revPBE run on MnPt2Al in Fm-3m finished: net moment = 1.05 μB/atom